crystal  system  functional  remark  result
HCOOH(ads) → HCO(ads) + OH(ads) on Mo(110) at an acac precoverage of 2.3 nm⁻²  1.75 nm² cell, acac: acetylacetonate  harmonic transition-state theory on rev-vdW-DF2  this method missed its lab check on clean surfaces' barriers; the layer rearranges into a higher form than its reference, and a lower one may exist; the layer rearranges into a lower form than its reference; the layer has a lower arrangement that the search missed  log10 of the reverse rate coefficient in s⁻¹ per surface site at 300 °C, for unit coverages of the reacting species -5.5
N diffusion along the coincidence interface of Ru(0001) with N-terminated WC-type TaN(0001)  16:13 supercell match, relative rotation 13.9°, with the strain (2.2% and 2.2%) applied to TaN  RPBE  the same calculation in r2SCAN missed its lab check; an idealized interface; some host atoms leave their sites in the lowest form  E_segr vs the solute in its ground-state site in bulk Ru (<0 = bound) -0.84 eV